First-principles data

HfTiSi (#62), neutral Si-site vacancy (V_Si), 24-atom cell; r²SCAN; density of states within about 0.4 eV of the Fermi level: 0.896 states/eV per atom
Rh5NiS8 (I-4m2); HSE; density of states within about 0.4 eV of the Fermi level: 0.404 states/eV per atom